First-principles data

Compound & Symmetry & Theory & Remark & E_form [eV/atom] \\
\hline
Sn2Sb2STe4 & P-3m1 & HSE06 hybrid DFT & doubtful: it includes the strain energy of another functional's geometry & -0.20 \\
LuZrSbO6 & P312 & SevenNet-0 (machine-learned potential) & - & -2.70 \\
WHfS2Se2 & R3m & HSE06 hybrid DFT & doubtful: it includes the strain energy of another functional's geometry & -0.99 \\
YCoNi3Sn & P2/m & PET-OMat-S (machine-learned potential) & - & -0.32 \\
Ca2AlGeP & P2_1/m & LAK & doubtful: it includes the strain energy of another functional's geometry & -0.80 \\
Ba2Ca2SiGeSe8 & Pm & HSE06 hybrid DFT & - & -1.50 \\
Cu5Si & P-62m & optB88-vdW & - & 0.00 \\
Mg4Zn3Ga & P4/mmm & r2SCAN+SOC & - & -0.08 \\
Ge4Si3C & Pm & r2SCAN+SOC & - & 0.30 \\
YInTe2 & R-3m & GGA-PBEsol & - & -0.96 \\
In4AlN2As3 & R3m & HSE06 hybrid DFT & - & 0.04 \\
Y2Sc2CSn2 & I4/mmm & SCAN & doubtful: it includes the strain energy of another functional's geometry & -0.99 \\